First-principles data

PBEsol on HSE06 geometries predicts that interstitial O in monoclinic ZrO2 (P21/c) (charge +1, spin 1/2, about C1 symmetry, nucleus: O with 3 Zr at 2.06 to 2.15 Å and 1 O at 2.32 Å, 2.32 Å from the atom with the most spin) (remark: this charge is never the stable one) has a Fermi contact hyperfine coupling a_iso of ¹⁷O of -16.9 MHz, an A_dip(¹⁷O) (A∥ = A_iso + 2A_dip) of -18.2 MHz, a ¹⁷O quadrupole coupling constant of 1.08 MHz and an integrated spin magnetization in the atom's Voronoi volume of 0.114 electrons.